First-principles data

Q: What does LAK on r2SCAN geometries give for a Ga atom (bonded to 5 O; 3.77 Å from the defect) at interstitial H (charge +1; as a hydroxyl; nearest metals Ga at 2.3 Å, Ga at 2.6 Å, Ga at 2.8 Å, Ga at 2.8 Å and Ga at 2.8 Å) in amorphous indium-gallium oxide (1:5 In:Ga) (remark: such values missed their lab check; a learned potential made the glass; the sign means little, as η is near 1)?
A: The quadrupole coupling C_Q of ⁷¹Ga is 21.6 MHz.